Simulation summary

Q: What does r2SCAN meta-GGA give for a cadmium substitutional on silicon (site 2 of 2) in 4H-silicon carbide (on 1 of 16 sublattice sites)?
A: The a-axis lattice constant is 3.098 Å, the unit-cell parameter c is 10.25 Å, the mean distance between the dopant and its 4 nearest neighbours is 2.166 Å and the atomic volume change ΔΩ/Ω0 is 3.106 %.

Q: What does r2SCAN meta-GGA give for Y3Sc5N8 (Cm)?
A: The a-axis lattice constant is 21.57 Å, the b is 3.291 Å and the unit-cell parameter c is 5.704 Å.

Q: What does r2SCAN meta-GGA give for a lead substitutional on arsenic in skutterudite LaRu₄As₁₂ (on 1 of 24 sublattice sites)?
A: The a-axis lattice constant is 8.600 Å, the mean distance between the dopant and its 4 nearest neighbours is 2.705 Å and the atomic volume change ΔΩ/Ω0 is 1.958 %.

Q: What does GGA-PBEsol give for Ba2Pd4AuSn3 (C222)?
A: The a-axis lattice constant is 6.571 Å, the b is 6.577 Å and the unit-cell parameter c is 10.78 Å.